## RuOs2O6 (P42/mnm), (103) surface
r2SCAN results
surface energy σ: 1.65 J/m^2

## Lu2CdO4 (Fd-3m)
r2SCAN results
volume per atom: 14.6 Å3/atom